{"formula": "CH3N(CH2)CH3 on Al-terminated ZrAl3(110) with the ZrAl₃-type (D0₂₃) structure", "xc": "rev-vdW-DF2", "remark": "this method missed its lab check", "formation energy E_f with respect to gaseous CH4, NH3 and H2 [eV]": 1.56}
{"formula": "α-cristobalite SiO2(101) with 4.9 OCH3 per nm²", "case": "surface O atom (bonded to H and Si; donating an H bond to N; 1.2 Å below the adsorbate-free surface's top heavy atom) beside reacted NH3 (split into CH5N (with CH3 from the slab, with no bond to the surface) and H (on O)), coverage 0.61 per nm²", "xc": "r2SCAN ΔSCF on r2SCAN+rVV10 geometries", "remark": "its lab check passed, but had no case like this; other products may be lower", "O 1s binding energy (referenced to the vacuum level of the adsorbate-free surface, calibrated to one measured line) [eV]": 536.04, "binding energy offset of the oxygen 1s photoemission peak from the substrate's own peak [eV]": -0.81, "O 1s core-level shift excluding final-state screening, relative to the same line of the substrate [eV]": -0.95, "ΔBE_final(O 1s) vs. substrate peak [eV]": 0.14}
{"formula": "initially bare GaN(10-10), after replacing 2 N by 3 O at 1.0 places per nm²", "case": "reaction 2 N(surface) + 3/2 O2(g) → 3 O(surface) + N2(g), 0.99 nm² surface cell", "xc": "r2SCAN+rVV10", "remark": "not checked against measurements", "integral reaction energy at this coverage, averaged from zero coverage [eV]": -8.63}
{"formula": "rutile-type TiO2 with 2 substitutional Al on the Ti sublattice and 1 vacancy on the O sublattice per 8-formula-unit cell", "case": "(110) film with in-plane lattice fixed to RuO2, most favorable arrangement found, space group Cm, No. 8", "xc": "DFT (LDA)", "remark": "not checked against measurements; the film keeps a shear from its dopants' order", "film in-plane strain set through the basal cell parameter (positive in tension) [%]": -1.63, "in-plane lattice-mismatch strain via c (negative if compressive) [%]": 5.13}
{"formula": "diamond (carbon)", "case": "complex of an Al substitutional and an O substitutional, charge -2, C1 symmetry, atom: the defect's O, with 1 C and 1 Al as neighbours", "xc": "DFT-r2SCAN", "highest single-atom vibrational wavenumber with all other atoms frozen [cm⁻¹]": 1203, "single-atom vibrational frequency along the axis of intermediate stiffness with all other atoms frozen [cm⁻¹]": 653, "single-atom vibrational frequency in the softest direction with all other atoms frozen [cm⁻¹]": 404}
{"formula": "amorphous Ga2O3", "case": "reaction Ga-O + H2 → Ga-H + H-O of one molecule with one Ga-O bond, at one 1.84 Å bond picked as typical, with the attacked Ga bonded to 5 O, and the leaving O to 3 Ga at angles of 99° and 129° to the bond", "xc": "PBE0-D3(BJ) on r2SCAN+rVV10 geometries", "remark": "barely checked against measurements; a learned potential made the glass; other bonds change too; probably about 0.2 eV too low, to judge by coupled cluster on molecules; the search is unsure in glasses with a metal; reducing the cations instead may be far more favourable; the attacked bond doesn't fully break", "ETS (vs. free gas + empty glass) [eV]": 2.13, "activation energy relative to the molecule's lowest-energy state next to the bond [eV]": 2.12}
{"formula": "gaseous Fe(CO)(NO)", "case": "name: carbonyl(nitrosyl)iron", "xc": "G0W0@ωB97X-D3(BJ)//ωB97X-D3(BJ)", "remark": "not checked against measurements; spin-contaminated", "binding energy of occupied level 13, counted from the highest, with levels of like energy grouped [eV]": 16.0, "binding energy of occupied level 14, counted from the highest, with levels of like energy grouped [eV]": 16.2, "binding energy of occupied level 15, counted from the highest, with levels of like energy grouped [eV]": 16.2, "binding energy of occupied level 16, counted from the highest, with levels of like energy grouped [eV]": 16.7, "binding energy of occupied level 17, counted from the highest, with levels of like energy grouped [eV]": 19.3, "binding energy of occupied level 18, counted from the highest, with levels of like energy grouped [eV]": 20.2}
{"formula": "In2O3 in the amorphous phase", "case": "O atom (bonded to 4 In; 3.80 Å from the defect) at interstitial H (charge -1; as H on metal; nearest metals In at 1.9 Å, In at 2.1 Å, In at 2.9 Å, In at 3.3 Å and In at 3.4 Å)", "xc": "DFT-r2SCAN", "remark": "not checked against measurements; a learned potential made the glass; usually not the lowest form at this charge; without the cell's charged background, about 0.2 eV higher per unit of positive charge; with the core hole its sign may differ", "initial-state O 1s core-level binding energy shift relative to the O average in the defect-free film [eV]": -0.18, "O 1s binding energy shift in the initial-state approximation, relative to the same atom without the defect [eV]": -0.12}
{"formula": "initially clean Ru(0001) with 1.3 S atoms added per nm²", "case": "recoil ejection of S from the surface, one trajectory with 6.482 eV imparted along the outward normal to the topmost atom, S, held to the surface by 3 S-Ru bonds, 0.76 nm² surface cell at 0 K", "xc": "r2SCAN molecular dynamics", "max. S restoring force [eV/Å]": 4.08, "outward normal displacement of S at peak force [Å]": 0.79, "zenith angle of the direction of travel as the ejected S clears the surface [°]": 3, "surface-parallel component of the S kinetic energy at escape [eV]": 0.00, "total kinetic energy of the slab atoms at the moment the S comes clear [eV]": 0.17, "maximum displacement magnitude among slab atoms when the S recoil has just cleared the surface [Å]": 0.22}
{"formula": "monoclinic HfO2", "sg": "P21/c", "case": "Sc on Hf's site next to Ti on Hf's site, charge 0, spin 1/2, about C1 symmetry, nucleus: Ti with 7 O at 1.82 to 2.36 Å, part of the defect, 4.23 Å from the atom with the most spin", "xc": "r2SCAN on HSE06 geometries", "remark": "transition-metal guests' couplings missed their lab check; a lower, rearranged state exists; in a test radical the isotropic part was over 25% off the all-electron value", "A_iso(⁴⁷Ti) [MHz]": 0.15, "⁴⁷Ti anisotropic hyperfine coupling b (A∥ = a + 2b) [MHz]": -0.03}
{"formula": "shorted capacitor of wurtzite Al0.67Sc0.33N (0001) on Mo(110) and under Ru(0001)", "case": "8 cation planes thick, ordered alloy with zigzag chains of the rarer cation, bcc Mo and hcp Ru strained to fit the film, abrupt single-domain model, at the bottom electrode", "xc": "TASK on r2SCAN+rVV10 geometries", "remark": "the same calculation in r2SCAN+rVV10 missed its lab check; includes any change in the interface's bonding", "n-type Schottky barrier for P away from the electrode relative to P toward it [eV]": -0.32}
{"formula": "Rh(CF3C(O)CC(CF3)O)(CO)2(ads) → Rh(CO)2(ads) + CF3C(O)CC(CF3)O(ads) on Rh(111)", "xc": "RPBE//rev-vdW-DF2", "remark": "the saddle has no imaginary mode on a rigid slab; the barrier may be far too high, as the path may not begin at the reactant's lowest pose", "activation energy (Ea) relative to the adsorbed reactant state [eV]": 0.12}